Computed values

crystal & symmetry & method & result \\
\hline
K$_{2}$BeTe$_{2}$ & Ibam, No. 72 & r2SCAN+rVV10 & hull distance 0.0 meV atom⁻¹; cohesive energy per atom 3.11 eV atom⁻¹; density ρ 3.52 g/cm3; ΔE$_{f}$ with SOC -0.959 eV atom⁻¹ \\
K$_{2}$Ca$_{2}$WO$_{6}$ & C2/m, No. 12 & DFT-r2SCAN & m$_{e}$* (8° from [101]) 1.6 m₀; electron mass parallel to the b-axis 1.9 m₀; m$_{e}$* (2° from [10$\bar{1}$]) 3.1 m₀ \\
Au$_{3}$Ge$_{2}$Sb$_{2}$ & P$\bar{1}$, No. 2 & DFT-r2SCAN & calculated electronic band gap 0.00 eV \\
Rb$_{2}$TiW$_{3}$O$_{12}$ & C2, No. 5 & DFT-r2SCAN & principal component of the electric field gradient at the rubidium site -1.52 ×10²¹ V/m²; EFG asymmetry (Rb) 0.78; magnitude of C$_{Q}$(Rb) 4.92 MHz; maximum rubidium nuclear quadrupole resonance (NQR) frequency 2.70 MHz; principal component of the electric field gradient at the titanium site -1.03 ×10²¹ V/m²; EFG asymmetry (Ti) 0.50 \\
Zn$_{4}$B$_{6}$O$_{12}$S & I$\bar{4}$3m, No. 217 & DFT-r2SCAN & bulk-to-shear modulus ratio 2.11; longitudinal elastic wave velocity (v$_{l}$) 8.70 km/s; shear wave velocity 4.69 km/s; average sound velocity 5.23 km/s; Θ$_{D}$ 733 K; lower limit of lattice thermal conductivity 2.2 W/m-K \\
Ta$_{2}$GeB & P6$_{3}$/mmc, No. 194 & DFT-r2SCAN & principal component of the electric field gradient at the tantalum site -0.60 ×10²¹ V/m²; EFG asymmetry (Ta) 0.00; magnitude of C$_{Q}$(Ta) 46.1 MHz; maximum tantalum nuclear quadrupole resonance (NQR) frequency 9.87 MHz; principal component of the electric field gradient at the germanium site -12.9 ×10²¹ V/m²; EFG asymmetry (Ge) 0.00 \\
Bi$_{2}$SbSe$_{4}$ & C2/m, No. 12 & r2SCAN+rVV10 & plasma frequency ω$_{p}$ 2.67 eV; Fermi velocity v$_{F}$ (rms) 5.47 ×10⁵ m/s; figure of merit ρ$_{0λ}$ 39.5 ×10⁻¹⁶ Ω m²; plasma frequency along the direction where it is lowest 1.41 eV; maximum plasma frequency 3.14 eV; resistivity scaling figure of merit ρλ for the best axis 28.2 ×10⁻¹⁶ Ω m² \\
YAgTeS & R-3m & r2SCAN+rVV10 & incompressibility 66 GPa \\
ZrTa$_{2}$Nb & P4/mmm, No. 123 & DFT-r2SCAN & absorptive part of the interband relative permittivity at 0.5 eV 82; absorptive part of the interband relative permittivity at 0.75 eV 42; absorptive part of the interband relative permittivity at 1 eV 26; absorptive part of the interband relative permittivity at 1.25 eV 31; absorptive part of the interband relative permittivity at 1.5 eV 23; absorptive part of the interband relative permittivity at 2 eV 14 \\
La$_{2}$YPd$_{4}$Ge$_{3}$ & P$\bar{4}$m2, No. 115 & DFT-r2SCAN & per-atom electron population of the occupied La(5d) states 2.0; band center ε_5d − E$_{F}$ of occupied La states -2.33 eV; per-atom electron population of the occupied La(4f) states 0.2; band center ε_4f − E$_{F}$ of occupied La states -1.94 eV; per-atom electron population of the occupied Y(4d) states 2.0; band center ε_4d − E$_{F}$ of occupied Y states -2.49 eV \\
Na$_{2}$Cr$_{2}$AsSe$_{6}$ & C2/m, No. 12 & DFT-r2SCAN & hull distance 14 meV atom⁻¹; cohesive energy per atom 3.29 eV atom⁻¹; density ρ 4.62 g/cm3 \\
La2Co3Ga & Fmmm & DFT-r2SCAN & D(E$_{F}$) 0.66 per eV per atom \\
MnGeS$_{3}$ & P2$_{1}$/c, No. 14 & r2SCAN+rVV10 & shear elastic modulus 11.8 GPa; Young modulus 29.6 GPa; transverse contraction ratio 0.26; density ρ 3.11 g/cm3; bulk modulus of elasticity 15.9 GPa; universal anisotropy 4.0 \\
Sr$_{3}$Au$_{4}$Zn$_{7}$ & C2/m, No. 12 & DFT-r2SCAN & DOS at E$_{F}$ with SOC 0.39 per eV per atom \\
LaNi2P2 & P4/nmm & DFT-r2SCAN & D(E$_{F}$) 0.40 per eV per atom \\
SrCaCuGe$_{3}$ & Fmmm, No. 69 & DFT-r2SCAN & unscreened Drude plasma energy 1.86 eV; minimum unscreened ħω_p over polarizations 1.48 eV; lowest bulk plasmon energy 13.31 eV; solar absorptance of an opaque sample 57 %; luminous transmittance of a 10 nm thick film 23 %; width of the photon-energy range with hyperbolic dispersion 0.00 eV \\